compound  system  functional  remark  result
amorphous In-Ga-Zn-O (In:Ga:Zn = 1:4:1)  Ga atom (bonded to 5 O; 3.70 Å from the defect) at an O vacancy with one H 3.1 Å away (charge -1; as H on metal; the missing O was bonded to 3 Ga; the metals nearest to the vacant site are Ga at 1.6 Å, Ga at 2.3 Å, Ga at 2.6 Å, Ga at 3.0 Å and Zn at 3.2 Å)  r²SCAN  such values missed their lab check; a learned potential made the glass; it may ionize in a larger cell; metals trap two of the electrons, and in HSE06 such forms are almost never as stable as charge +1; includes a lasting rearrangement of the glass  quadrupole coupling C_Q of ⁷¹Ga 13.9 MHz; field-gradient asymmetry η 0.23
amorphous indium-gallium oxide (2:1 In:Ga)  Ga atom (bonded to 4 O; to 5 O without the defect; 3.24 Å from the defect) at an O vacancy holding one H (charge -1; as H on metal; the missing O was bonded to 2 In and 2 Ga; nearest metals In at 1.9 Å, Ga at 2.1 Å, In at 2.2 Å, Ga at 2.3 Å and Ga at 3.4 Å)  HSE06 on r²SCAN geometries  such values missed their lab check; a learned potential made the glass; it may ionize in a larger cell; metals trap two of the electrons, and in HSE06 such forms are almost never as stable as charge +1; includes a lasting rearrangement of the glass  quadrupole coupling C_Q of ⁷¹Ga -12.4 MHz
Ga2O3 in the amorphous phase  Ga atom (bonded to 4 O at 1.84 to 1.92 Å), quenched, defect-free, sample ID 7  LAK on r²SCAN geometries  such values missed their lab check; a learned potential made the glass  quadrupole coupling C_Q of ⁷¹Ga -20.4 MHz
amorphous Ga-Zn oxide (Ga:Zn = 5:1)  Ga atom (bonded to 4 O at 1.84 to 2.02 Å), defect-free, quenched sample 5  LAK on r²SCAN geometries  such values missed their lab check; a learned potential made the glass  quadrupole coupling C_Q of ⁷¹Ga -30.7 MHz
amorphous indium-gallium oxide (1:2 In:Ga)  Ga atom (bonded to 4 O and 1 H; to 4 O without the defect; 1.89 Å from the defect) at an O vacancy holding one H (charge +1; as H on metal; the missing O was bonded to 3 Ga; nearest metals Ga at 1.9 Å, Ga at 1.9 Å, Ga at 2.6 Å, In at 3.2 Å and Ga at 3.3 Å)  r²SCAN  such values missed their lab check; a learned potential made the glass  quadrupole coupling C_Q of ⁷¹Ga 30.0 MHz; field-gradient asymmetry η 0.16
amorphous indium-gallium oxide (1:5 In:Ga)  Ga atom (bonded to 4 O; to 5 O without the defect; 2.14 Å from the defect) at an O vacancy with two H 3.9 and 4.1 Å away (charge 0; as two H on metals; the missing O was bonded to 3 Ga; the metals nearest to the vacant site are Ga at 2.1 Å, Ga at 2.1 Å, Ga at 2.8 Å, Ga at 2.9 Å and Ga at 2.9 Å)  HSE06 on r²SCAN geometries  such values missed their lab check; a learned potential made the glass; includes a lasting rearrangement of the glass  quadrupole coupling C_Q of ⁷¹Ga -21.2 MHz
amorphous In-Ga-Zn-O (In:Ga:Zn = 2:3:1)  Ga atom (bonded to 4 O; 3.41 Å from the defect) at an O vacancy holding one H (charge +1; as H on metal; the missing O was bonded to 1 In and 2 Ga; nearest metals Ga at 1.8 Å, In at 2.2 Å, Ga at 2.5 Å, Ga at 3.4 Å and Ga at 3.8 Å)  HSE06 on r²SCAN geometries  such values missed their lab check; a learned potential made the glass  quadrupole coupling C_Q of ⁷¹Ga 7.9 MHz
InGaZnO4 in the amorphous phase  Ga atom (bonded to 5 O; 3.96 Å from the defect) at an O vacancy with one H 4.0 Å away (charge -1; as H on metal; the missing O was bonded to 1 In, 1 Ga and 1 Zn; the metals nearest to the vacant site are Ga at 1.4 Å, In at 1.7 Å, Zn at 2.2 Å, Zn at 3.3 Å and In at 3.5 Å)  LAK on r²SCAN geometries  such values missed their lab check; a learned potential made the glass; metals trap two of the electrons, and in HSE06 such forms are almost never as stable as charge +1  quadrupole coupling C_Q of ⁷¹Ga -9.9 MHz
amorphous gallium-zinc oxide (2:1 Ga:Zn)  Ga atom (bonded to 4 O; to 5 O without the defect; 2.18 Å from the defect) at an O vacancy (charge +2; the missing O was bonded to 2 Ga and 1 Zn; nearest metals Zn at 1.7 Å, Ga at 2.2 Å, Ga at 2.6 Å, Ga at 3.1 Å and Zn at 3.1 Å)  HSE06 on r²SCAN geometries  such values missed their lab check; a learned potential made the glass; includes a lasting rearrangement of the glass  quadrupole coupling C_Q of ⁷¹Ga 14.7 MHz
amorphous In-Ga-Zn-O (In:Ga:Zn = 1:3:2)  Ga atom (bonded to 4 O; 2.90 Å from the defect) at interstitial H (charge +1; as a hydroxyl; nearest metals Ga at 2.3 Å, Zn at 2.4 Å, Zn at 2.5 Å, Zn at 2.7 Å and Ga at 2.9 Å)  LAK on r²SCAN geometries  such values missed their lab check; a learned potential made the glass; includes a lasting rearrangement of the glass; the sign means little, as η is near 1  quadrupole coupling C_Q of ⁷¹Ga 18.3 MHz
amorphous indium-gallium oxide (1:1 In:Ga)  Ga atom (bonded to 4 O at 1.83 to 1.89 Å), quenched, defect-free, sample ID 7  LAK on r²SCAN geometries  such values missed their lab check; a learned potential made the glass  quadrupole coupling C_Q of ⁷¹Ga 14.3 MHz
amorphous In-Ga-Zn-O (In:Ga:Zn = 1:1:4)  Ga atom (bonded to 4 O; 3.65 Å from the defect) at an O vacancy holding one H (charge -1; as H on metal; the missing O was bonded to 1 In and 3 Zn; nearest metals Zn at 1.7 Å, Zn at 1.9 Å, Zn at 2.0 Å, In at 2.4 Å and Zn at 3.6 Å)  r²SCAN  such values missed their lab check; a learned potential made the glass; it may ionize in a larger cell; metals trap two of the electrons, and in HSE06 such forms are almost never as stable as charge +1; includes a lasting rearrangement of the glass  quadrupole coupling C_Q of ⁷¹Ga 9.1 MHz; field-gradient asymmetry η 0.65
amorphous In-Ga-Zn oxide (In:Ga:Zn = 3:2:1)  Ga atom (bonded to 4 O; 3.81 Å from the defect) at interstitial H (charge -1; as H on metal; nearest metals Zn at 1.7 Å, Zn at 1.8 Å, Ga at 3.1 Å, Zn at 3.1 Å and Ga at 3.2 Å)  LAK on r²SCAN geometries  such values missed their lab check; a learned potential made the glass; usually not the lowest form at this charge; the sign means little, as η is near 1  quadrupole coupling C_Q of ⁷¹Ga -10.8 MHz
amorphous gallium-zinc oxide (1:1 Ga:Zn)  Ga atom (bonded to 4 O at 1.80 to 1.87 Å) (the lower in coupling of 2 such), quenched, defect-free, sample ID 7  LAK on r²SCAN geometries  such values missed their lab check; a learned potential made the glass  quadrupole coupling C_Q of ⁷¹Ga -23.6 MHz
amorphous gallium-zinc oxide (1:2 Ga:Zn)  Ga atom (bonded to 4 O; 3.62 Å from the defect) at an O vacancy (charge +2; the missing O was bonded to 4 Zn; nearest metals Zn at 1.9 Å, Zn at 2.1 Å, Zn at 2.4 Å, Zn at 3.0 Å and Zn at 3.3 Å)  LAK on r²SCAN geometries  such values missed their lab check; a learned potential made the glass  quadrupole coupling C_Q of ⁷¹Ga 18.6 MHz
amorphous In-Ga-Zn oxide (In:Ga:Zn = 4:1:1)  Ga atom (neighbours O at 1.91, 1.94, 2.01 and 2.08 Å; H at 1.55 Å; nearest metal In at 3.04 Å; 1.55 Å from the defect) at interstitial H (charge -1; as H on metal; nearest metals Ga at 1.6 Å, In at 2.8 Å, In at 3.1 Å, In at 3.3 Å and Ga at 3.3 Å)  HSE06 on r²SCAN geometries  such values missed their lab check; a learned potential made the glass; usually not the lowest form at this charge  quadrupole coupling C_Q of ⁷¹Ga -38.1 MHz; field-gradient asymmetry η 0.40